First-principles data

crystal & system & theory & remark & average ICOHP per intact O–Zn backbond prior to modification, for raised surface O coordinated to 1 added H [eV] & mean ICOHP after surface treatment for the intact oxygen–zinc back bonds of a lifted surface O attached to 1 added H [eV] \\
\hline
otherwise clean (10-10) surface of wurtzite ZnO at an adsorbed hydrogen coverage of 11.9 atoms nm⁻² & 1.34 nm² cell & r2SCAN+rVV10 & a rebuilt layer, which a real surface needn't reach; from a provisional projection & -2.42 & -2.08 \\